Simulation summary

With r²SCAN+rVV10, we obtain for MoO2Cl2 adsorbed on a full inhibitor layer of trichloro(propyl)silane (bound by Si(nPr)Cl3 → SiC3H7* + 3 Cl*; 2.0 per nm²), less one molecule per cell, on bare Mo(110) (1.54 nm² cell) (remark: the inhibitors move aside, over an unknown barrier; the reference layer relaxed to a lower form) a d_min(O_molecule–Mo_surface) of 2.05 Å, a minimum distance between molybdenum atoms of the molecule and surface molybdenum atoms of 2.55 Å, a precursor Mo height relative to the top of the undisturbed layer (highest heavy atom) of -2.3 Å and a total Bader charge of the adsorbed molecule of -2.25 e.